Simulation summary

| Compound | Theory | Magnitude of the barrier strain [%] |
|---|---|---|
| In₄PAs₃/InAs (cation first, ε = +0.5% in InAs) | DFT (PBEsol) | 1.37 |
| GaSb on AlGa3Sb4 at +0% strain, cation first | DFT (PBEsol) | 0.188 |